PBEsol predicts that monoclinic CSi$_{7}$ (space group Cm) has an avg. NN distance at the C site (4 neighbors) of 2.005 angstrom. LDA predicts that MoSTe (space group P63mc) has a heat of formation of -0.67 eV/atom. HSE06 predicts that AlBN2 (space group Amm2) has a computed E$_{g}$ (direct) of 4.346 eV. PBE+D3(BJ) predicts that BAlAs2 (space group Pmn21) has a mean atomic volume of 18.1 Å³/atom.